compound & space group & method & result \\
\hline
KNaHfO3 & C2/c & r2SCAN with spin–orbit coupling & magnitude of the valence-band spin splitting 0.00 meV; valence-band spin-splitting coefficient α 0.00 eV Å; spin splitting of the conduction band 0.00 meV; SOC-induced spin-splitting parameter α (conduction band) 0.00 eV Å \\
BiMg$_2$VO$_6$ & Pnma & r2SCAN with spin–orbit coupling & magnitude of the valence-band spin splitting 0.00 meV; valence-band spin-splitting coefficient α 0.00 eV Å; spin splitting of the conduction band 0.00 meV; SOC-induced spin-splitting parameter α (conduction band) 0.00 eV Å \\
Cs2KSc3F12 & R-3m & r2SCAN with spin–orbit coupling & magnitude of the valence-band spin splitting 0.00 meV; valence-band spin-splitting coefficient α 0.00 eV Å; spin splitting of the conduction band 0.00 meV; SOC-induced spin-splitting parameter α (conduction band) 0.00 eV Å \\
CaAu2F8 & P4/mcc & r2SCAN with spin–orbit coupling & magnitude of the valence-band spin splitting 0.00 meV; valence-band spin-splitting coefficient α 0.00 eV Å; spin splitting of the conduction band 0.00 meV; SOC-induced spin-splitting parameter α (conduction band) 0.00 eV Å \\
Na$_2$TiSnCl$_8$ & P2/m & r2SCAN with spin–orbit coupling & magnitude of the valence-band spin splitting 0.00 meV; valence-band spin-splitting coefficient α 0.00 eV Å; spin splitting of the conduction band 0.00 meV; SOC-induced spin-splitting parameter α (conduction band) 0.00 eV Å \\
Zn$_2$SnF$_6$ & P-31m & r2SCAN with spin–orbit coupling & magnitude of the valence-band spin splitting 0.00 meV; valence-band spin-splitting coefficient α 0.00 eV Å; spin splitting of the conduction band 0.00 meV; SOC-induced spin-splitting parameter α (conduction band) 0.00 eV Å \\
Na$_3$Tl$_2$InO$_6$ & C2/m & r2SCAN with spin–orbit coupling & magnitude of the valence-band spin splitting 0.00 meV; valence-band spin-splitting coefficient α 0.00 eV Å; spin splitting of the conduction band 0.00 meV; SOC-induced spin-splitting parameter α (conduction band) 0.00 eV Å \\
Fr2HgPo2 & C2/m & r2SCAN with spin–orbit coupling & magnitude of the valence-band spin splitting 0.00 meV; valence-band spin-splitting coefficient α 0.00 eV Å; spin splitting of the conduction band 0.00 meV; SOC-induced spin-splitting parameter α (conduction band) 0.00 eV Å \\
SrLa$_2$O$_4$ & Cmcm & r2SCAN with spin–orbit coupling & magnitude of the valence-band spin splitting 0.00 meV; valence-band spin-splitting coefficient α 0.00 eV Å; spin splitting of the conduction band 0.00 meV; SOC-induced spin-splitting parameter α (conduction band) 0.00 eV Å \\
Y$_3$ReO$_8$ & P2$_1$/c & r2SCAN with spin–orbit coupling & magnitude of the valence-band spin splitting 0.00 meV; valence-band spin-splitting coefficient α 0.00 eV Å; spin splitting of the conduction band 0.00 meV; SOC-induced spin-splitting parameter α (conduction band) 0.00 eV Å \\
Li$_2$CaGeCl$_6$ & C2/c & r2SCAN with spin–orbit coupling & magnitude of the valence-band spin splitting 0.00 meV; valence-band spin-splitting coefficient α 0.00 eV Å; spin splitting of the conduction band 0.00 meV; SOC-induced spin-splitting parameter α (conduction band) 0.00 eV Å \\
Cs$_3$SbS$_4$ & Pnma & r2SCAN with spin–orbit coupling & magnitude of the valence-band spin splitting 0.00 meV; valence-band spin-splitting coefficient α 0.00 eV Å; spin splitting of the conduction band 0.00 meV; SOC-induced spin-splitting parameter α (conduction band) 0.00 eV Å \\
Ca$_2$Bi$_2$O$_7$ & Imma & r2SCAN with spin–orbit coupling & magnitude of the valence-band spin splitting 0.00 meV; valence-band spin-splitting coefficient α 0.00 eV Å; spin splitting of the conduction band 0.00 meV; SOC-induced spin-splitting parameter α (conduction band) 0.00 eV Å \\
RbKNa$_2$Br$_4$ & P2/m & r2SCAN with spin–orbit coupling & magnitude of the valence-band spin splitting 0.00 meV; valence-band spin-splitting coefficient α 0.00 eV Å; spin splitting of the conduction band 0.00 meV; SOC-induced spin-splitting parameter α (conduction band) 0.00 eV Å \\
RbMgAuTe2 & Cmme & r2SCAN with spin–orbit coupling & magnitude of the valence-band spin splitting 0.00 meV; valence-band spin-splitting coefficient α 0.00 eV Å; spin splitting of the conduction band 0.00 meV; SOC-induced spin-splitting parameter α (conduction band) 0.00 eV Å \\
TlAgSO$_4$ & P6$_3$ & r2SCAN with spin–orbit coupling & magnitude of the valence-band spin splitting 4 meV; spin splitting of the conduction band 0.00 meV; SOC-induced spin-splitting parameter α (conduction band) 0.06 eV Å \\
CsKC$_4$N$_6$ & C2/c & r2SCAN with spin–orbit coupling & magnitude of the valence-band spin splitting 0.00 meV; valence-band spin-splitting coefficient α 0.00 eV Å; spin splitting of the conduction band 0.00 meV; SOC-induced spin-splitting parameter α (conduction band) 0.00 eV Å \\
Ca4Sb3 & Pbam & r2SCAN with spin–orbit coupling & magnitude of the valence-band spin splitting 0.00 meV; valence-band spin-splitting coefficient α 0.00 eV Å; spin splitting of the conduction band 0.00 meV; SOC-induced spin-splitting parameter α (conduction band) 0.00 eV Å \\
C$_{15}$H$_{15}$BrN$_4$ & P2$_1$/m & r2SCAN with spin–orbit coupling & magnitude of the valence-band spin splitting 0.00 meV; valence-band spin-splitting coefficient α 0.00 eV Å; spin splitting of the conduction band 0.00 meV; SOC-induced spin-splitting parameter α (conduction band) 0.00 eV Å \\
Sr3CdBr6Cl2 & C2/m & r2SCAN with spin–orbit coupling & magnitude of the valence-band spin splitting 0.00 meV; valence-band spin-splitting coefficient α 0.00 eV Å; spin splitting of the conduction band 0.00 meV; SOC-induced spin-splitting parameter α (conduction band) 0.00 eV Å \\
CsY2InSe4 & P-6m2 & r2SCAN with spin–orbit coupling & magnitude of the valence-band spin splitting 0.00 meV; spin splitting of the conduction band 0.00 meV \\
BaPd$_2$S$_4$ & P2$_1$/m & r2SCAN with spin–orbit coupling & magnitude of the valence-band spin splitting 0.00 meV; valence-band spin-splitting coefficient α 0.00 eV Å; spin splitting of the conduction band 0.00 meV; SOC-induced spin-splitting parameter α (conduction band) 0.00 eV Å \\
C$_{26}$H$_{46}$O$_4$ & P-1 & r2SCAN with spin–orbit coupling & magnitude of the valence-band spin splitting 0.00 meV; valence-band spin-splitting coefficient α 0.00 eV Å; spin splitting of the conduction band 0.00 meV; SOC-induced spin-splitting parameter α (conduction band) 0.00 eV Å \\
Li3TlCl6 & R3 & r2SCAN with spin–orbit coupling & magnitude of the valence-band spin splitting 36 meV; spin splitting of the conduction band 0.00 meV \\